Formula  Symmetry  System  Theory  Remark  Result
CoMnGe  P-62m, No. 189  (10-10) facet, t_film = 10.5 Å  GGA-PBEsol  -  surface energy per unit area 2.2 J m-2
SnPd2U2  P4/mbm, No. 127  (100) facet, t_film = 7.4 Å  GAM  -  magnetic moment per atom 1.3 μB per atom
VGeO4  I41md  (110) surface, 4.4 Å film  mBEEF  -  conduction band minimum below the vacuum level 5.5 eV
CuRb2F5  P4/mmm, No. 123  -  r²SCAN+D3(BJ)-ATM  -  max. atomic spin moment ms 1.156 μ_B
trigonal potassium hexahydridosilicate  -  neutral Vac_H center, 54-atom simulation cell, with respect to the elemental phases  r²SCAN  -  ΔEf 1.3 eV
VCsCl6  C2/m, No. 12  -  GGA-PBEsol  -  min. optical phonon freq. at Γ (imag. as negative) 31.40 cm^-1
MgNaAsO4  I-4, No. 82  Ge_As center, 1 of 5 replaced  MVS  -  net spin magnetization integrated over the cell 1.003 μ_B; max. atomic spin moment ms 0.205 μ_B
AlW6Ta  P4/mmm, No. 123  neutral Vac_Al center, cell size N_atoms = 32  r²SCAN  -  average outward breathing displacement of the defect's nearest neighbours -0.100 angstrom; largest displacement magnitude among host-lattice atoms 0.100 angstrom
stannite copper cadmium germanium sulfide  -  (100) facet, t_film = 10.9 Å  r²SCAN  -  average nearest-neighbor distance 2.249 angstrom; geometric slab thickness excluding atomic radii 11.03 angstrom; shortest nearest-neighbor distance 2.148 angstrom
Ti3FeRh2  P4/mmm  (101) surface, 11.2 Å film  PET-OMat-S (machine-learned potential)  -  surface energy per unit area 2.2 J m-2
ordered AlP0.4Sb0.6  Imm2, No. 44  (100) facet, t_film = 8.3 Å  GGA-PBEsol  -  surface energy per unit area 0.7 J m-2
ordered Hf0.5Ti0.5Pd2Al  P-6m2, No. 187  (11-20) facet, t_film = 4.2 Å  HISS  doubtful: it includes the strain energy of another functional's geometry  surface energy per unit area 1.9 J m-2
V3Ti5C4  Cm, No. 8  neutral Va_C center (site 4 of 4), cell size N_atoms = 36  HSE06  -  density of electronic states g(E) within roughly 0.4 eV on either side of the Fermi level 0.514 states/eV per atom
AlTi8  I4/mmm, No. 139  -  r²SCAN  -  density of electronic states g(E) within roughly 0.4 eV on either side of the Fermi level 1.224 states/eV per atom
Zn2AgY3  P4/mmm, No. 123  (101) facet, t_film = 13.4 Å  r²SCAN+D3(BJ)-ATM  -  calculated electronic band gap 0.0 eV
Rh2CaGe2  I4/mmm, No. 139  -  r²SCAN  -  formation energy -0.9 eV/atom